Simulation summary

FrLiCuPo2 [I-4m2]
functional: PBEsol
formation energy from the elements: -0.45 eV atom⁻¹

Ga$_3$CuSb$_2$Te$_2$ [#115]
functional: r2SCAN+SOC
remark: doubtful: it includes the strain energy of another functional's geometry
formation energy from the elements: -0.28 eV atom⁻¹

LaIr2B2C [I4/mmm]
functional: HSE06
formation energy from the elements: -0.64 eV atom⁻¹

PdPtSi$_4$ [#123]
functional: AM05
formation energy from the elements: -0.41 eV atom⁻¹

ordered Hf$_{0.75}$Ti$_{0.25}$Zn [#229]
functional: PBEsol
formation energy from the elements: -0.20 eV atom⁻¹

CuPtCaGe$_2$ [#119]
functional: r2SCAN
formation energy from the elements: -0.60 eV atom⁻¹

AlTi$_3$C [#221]
functional: PBEsol
formation energy from the elements: -0.64 eV atom⁻¹

Ag$_4$SrP$_2$ [#166]
functional: r2SCAN+D3(BJ)
formation energy from the elements: -0.34 eV atom⁻¹

ordered Ti$_{0.5}$Hf$_{0.5}$ [#51]
functional: PET-OMat-S (machine-learned potential)
formation energy from the elements: 0.03 eV atom⁻¹

CaZrP [P4/nmm]
functional: LDA
remark: doubtful: it includes the strain energy of another functional's geometry
formation energy from the elements: -1.02 eV atom⁻¹

SnInNb [#63]
functional: PBEsol
formation energy from the elements: -0.04 eV atom⁻¹

MgCaSrAsP [#36]
functional: PBEsol
formation energy from the elements: -1.10 eV atom⁻¹

ordered Mg$_{0.5}$Cd$_{0.5}$Se$_{0.25}$S$_{0.75}$ [#1]
functional: SCAN+rVV10
formation energy from the elements: -1.13 eV atom⁻¹

PbPtSeTe [#38]
functional: rVV10
formation energy from the elements: -0.18 eV atom⁻¹

SrH$_2$PbO$_2$BrCl [#8]
functional: r2SCAN
formation energy from the elements: -1.78 eV atom⁻¹

SnGa$_2$Sr$_3$Ge [#44]
functional: PBEsol
formation energy from the elements: -0.62 eV atom⁻¹

PtIrTi [#194]
functional: OFR2
remark: doubtful: it includes the strain energy of another functional's geometry
formation energy from the elements: -0.80 eV atom⁻¹

ZrW2S6 [C2/m]
functional: r2SCAN+D3(BJ)
formation energy from the elements: -1.09 eV atom⁻¹

Cu5In [R32]
functional: PBEsol
formation energy from the elements: 0.03 eV atom⁻¹

Mo$_3$TiC$_2$P$_2$ [#156]
functional: PBEsol
formation energy from the elements: -0.54 eV atom⁻¹

BaSrSn4As4 [P2/m]
functional: LDA
formation energy from the elements: -0.59 eV atom⁻¹

SnPb$_2$MgS$_4$ [#10]
functional: PBEsol
formation energy from the elements: -0.72 eV atom⁻¹

Cu$_2$Ba [#227]
functional: OFR2
formation energy from the elements: 0.16 eV atom⁻¹

AgCs$_2$Br [#123]
functional: PBEsol
formation energy from the elements: -0.85 eV atom⁻¹

MgAl4As4Se [R3m]
functional: r2SCAN
formation energy from the elements: -0.77 eV atom⁻¹

CoNi2Fe3 [C2/m]
functional: LDA
remark: doubtful: it includes the strain energy of another functional's geometry
formation energy from the elements: 0.02 eV atom⁻¹

Sn$_2$NiPd [#123]
functional: r2SCAN
formation energy from the elements: -0.08 eV atom⁻¹

RbPN$_2$ [#227]
functional: RPA@r2SCAN
formation energy from the elements: -0.52 eV atom⁻¹

La$_4$Ba$_3$O$_9$ [#146]
functional: r2SCAN+D3(BJ)-ATM
remark: doubtful: it includes the strain energy of another functional's geometry
formation energy from the elements: -3.33 eV atom⁻¹

AuInTe2 [P1]
functional: r2SCAN+D3(BJ)
formation energy from the elements: -0.22 eV atom⁻¹

Ti2WSi6 [C222]
functional: PBEsol
formation energy from the elements: -0.61 eV atom⁻¹

Mn$_5$Mg$_2$STe$_6$ [#160]
functional: PET-OMat-S (machine-learned potential)
remark: not the ground state
formation energy from the elements: -0.35 eV atom⁻¹